First-principles data

Within rev-vdW-DF2, an ordered monolayer of the amine C10H6F17N (R-NH2 → RNH2*, R = 1H,1H,2H,2H-perfluorodecyl) on pristine Ni(111) (remark: not checked against measurements; a small difference, which magnifies errors) is found to have a differential reaction energy per molecule from 2.40 to 2.75 molecules/nm² (negative = favorable) of -1.1 eV and a differential reaction energy per molecule from 2.75 to 3.21 molecules/nm² (negative = favorable) of -1.3 eV.
An ordered monolayer of the alkyne C12H5F17 (R-C≡CH → RCC* + ½ H2, R = 1H,1H,2H,2H-perfluorodecyl) on pristine Ag(111) was studied in r2SCAN+rVV10 on rev-vdW-DF2 geometries (remark: not checked against measurements; a small difference, which magnifies errors), where its differential reaction energy per molecule from 2.32 to 2.78 molecules/nm² (negative = favorable) equals -1.4 eV and its differential reaction energy per molecule from 2.78 to 3.47 molecules/nm² (negative = favorable) equals -1.5 eV.
An ordered monolayer of C6H6O (R-OH → RO* + H*, R = phenyl, H* on a surface anion) on adsorbate-free rutile-type TiO₂(110) was studied in r2SCAN+rVV10 on rev-vdW-DF2 geometries (remark: not checked against measurements; sensitive to the slab's thickness; a small difference, which magnifies errors), where its differential reaction energy per molecule from 2.61 to 3.49 molecules/nm² (negative = favorable) equals -1.3 eV.
Within r2SCAN+rVV10 on rev-vdW-DF2 geometries, an ordered monolayer of the phosphonic acid C8H19O3P (R-PO(OH)2 → RPO3H* + H*, R = octyl, H* on a surface anion) on alpha-phase Al₂O₃ with a clean exposed (11̄02) plane (remark: not checked against measurements; a small difference, which magnifies errors; at one density or more, protons moved, so the layer isn't quite the equation's product) is found to have a differential reaction energy per molecule from 2.74 to 4.11 molecules/nm² (negative = favorable) of -5.2 eV.
An ordered monolayer of the phosphonic acid C11H25O3P (R-PO(OH)2 → RPO3H* + H*, R = undecyl, H* on a surface anion) on bare wurtzite ZnO(101̄0) was studied in rev-vdW-DF2 (remark: not checked against measurements; a small difference, which magnifies errors; at one density or more, a proton has passed between the heads, so the equation gives their average form), where its differential reaction energy per molecule from 2.98 to 3.98 molecules/nm² (negative = favorable) equals -2.9 eV.